{"formula": "monoclinic zirconium dioxide", "sg": "P2₁/c", "case": "complex of a C-on-O substitution and a Hf-on-Zr substitution, charge +1, spin 1/2, on the O site with 3 Zr at a mean 2.09 Å, about C1 symmetry, nucleus: O with 3 Zr at 2.05 to 2.15 Å, 2.75 Å from the atom with the most spin", "xc": "HSE06", "principal ¹⁷O hyperfine value (smallest in size) [MHz]": -2.99, "principal ¹⁷O hyperfine value (middle in size) [MHz]": -3.36, "principal ¹⁷O hyperfine value (largest in size) [MHz]": -14.6, "core-polarization part of the isotropic ¹⁷O hyperfine coupling [MHz]": 2.90}
{"formula": "MgZn7Se8", "sg": "F-43m", "case": "interstitial Ti, an ordered alloy", "xc": "r2SCAN with HSE06 band edges", "remark": "a lower state may be missing", "zero phonon line (hole capture at charge +1) [eV]": 1.49, "relaxation energy (hole capture at charge +1) [eV]": 0.29, "mean phonon energy (hole capture at charge +1) [meV]": 24, "lower bound on the Huang Rhys factor (hole capture at charge +1)": 12.2, "classical barrier to nonradiative capture (hole capture at charge +1) [eV]": 1.22, "emission width at 300 K (hole capture at charge +1) [eV]": 0.30}
{"formula": "a-InGaZnO (In:Ga:Zn = 5:1:6)", "case": "O atom (bonded to 3 In and 1 Zn at 2.00 to 2.23 Å), defect-free, melt-quenched sample 7", "xc": "r2SCAN with semicore states", "remark": "such values missed their lab check; a learned potential made the glass", "quadrupole coupling C_Q of ¹⁷O [MHz]": 2.13}
{"formula": "amorphous In-Ga oxide (In:Ga = 1:2)", "case": "O atom (bonded to 2 In and 1 Ga; 3.41 Å from the defect) at an O vacancy holding one H (charge +1; as H on metal; the missing O was bonded to 2 Ga; nearest metals Ga at 1.8 Å, Ga at 2.0 Å, Ga at 2.7 Å, In at 3.3 Å and In at 3.6 Å)", "xc": "HSE06 on r2SCAN geometries", "remark": "such values missed their lab check; a learned potential made the glass", "quadrupole coupling C_Q of ¹⁷O [MHz]": 5.67}
{"formula": "hexagonal ZrB₂ (zirconium diboride)", "sg": "P6/mmm", "case": "Ge-on-Zr substitution, element-rich limits at μi = μi(pure element) or where a vacancy formation energy reaches zero, other compounds neglected", "xc": "RPBE on r2SCAN geometries", "remark": "not checked against measurements; may not be converged with the cell's size", "solution energy (Zr-rich, Ge from bulk Ge) [eV]": 5.99, "solution energy (B-rich, Ge from bulk Ge) [eV]": 3.01}
{"formula": "amorphous Al₂O₃ with 7.2 F/nm²", "case": "ligand transfer F* + SiCl2(CH3)2 → Cl* + SiFCl(CH3)2, which hands Cl to a top Al atom (originally bonded to 2 O and 2 F), in-plane supercell area: 1.11 nm2", "xc": "ωB97M-V//r2SCAN+rVV10", "remark": "not checked against measurements; one patch of a glass that a learned potential made; the surface is metastable, as it has a lower form", "energy of the most strongly bound state found (relative to the separated reactants) [eV]": -1.29, "reaction energy (from the most strongly bound state found to the separated products) [eV]": 1.04}
{"formula": "indium zinc oxide (amorphous, 1 In per 5 Zn)", "case": "Zn atom (bonded to 4 O at 1.94 to 2.04 Å) (the higher in coupling of 2 such), defect-free, melt-quenched sample 3", "xc": "LAK on r2SCAN geometries", "remark": "such values missed their lab check; a learned potential made the glass", "quadrupole coupling C_Q of ⁶⁷Zn [MHz]": 24.2}
{"formula": "the reaction CCCHCCF2* → CCCHCCF* + F* on Al/Cu-terminated θ-CuAl2(101)", "xc": "harmonic transition-state theory on optB88-vdW//rev-vdW-DF2", "remark": "the same calculation in rev-vdW-DF2 missed its lab check on barriers; the saddle has no imaginary mode on a rigid slab", "log10 of the forward rate constant in s⁻¹ (200 °C)": 6.3, "log10 of the forward rate constant in s⁻¹ (300 °C)": 7.4, "log10 of the forward rate constant in s⁻¹ (400 °C)": 8.1, "log10 of the backward rate constant in s⁻¹ (300 °C, per site at unit coverages)": -6.8}